Computed values

Pb₂Zn₅S₇ (space group R3m)
functional: GGA-PBEsol
remark: without LO-TO splitting
maximum zone-center phonon frequency (no LO-TO splitting): 338 cm^-1

CdZn₂STe₂ (space group C222), +1% biaxial strain in the (001) plane
functional: LDA
atomic volume: 24 A^3/atom

Y₂PtZn (space group P4/mmm)
functional: AM05
atomic volume: 21 A^3/atom

C₄Se₆ (space group P2₁/c), at 4 GPa
functional: rVV10
a-axis lattice constant: 5.886 Å
lattice parameter b: 6.662 Å
cell parameter along the c axis: 10.23 Å
theoretical density: 4.511 g cm⁻³
mean NN distance: 1.757 Å
smallest first-neighbour distance of carbon: 1.356 Å